Simulation summary

C3 Ge1 (space group P-4m2) / DFT (LDA) / Hill-averaged shear modulus G<sub>H</sub>: 258.3 GPa / Young's modulus (Voigt–Reuss–Hill average): 593.7 GPa / VRH Poisson's ratio: 0.149 / longitudinal acoustic velocity (polycrystalline average): 10.71 km s⁻¹ / shear sound speed (polycrystalline): 6.876 km s⁻¹ / elastic Debye temperature θ<sub>D</sub>: 1112 K
ordered Si<sub>2.5</sub>Ge<sub>0.5</sub>C<sub>2</sub> (space group Cm) / PET-OMAD-S (machine-learned potential) / Hill-averaged shear modulus G<sub>H</sub>: 68.39 GPa / Young's modulus (Voigt–Reuss–Hill average): 175.3 GPa / max. Γ phonon freq. (computed cell): 934.0 cm^-1